First-principles data

With r2SCAN, we obtain for Al$_{4}$AgLa$_{2}$Ge$_{3}$ in P$\bar{4}$m2 a product of resistivity and electron mean free path along the least favourable axis of 22.2 ×10⁻¹⁶ Ω m².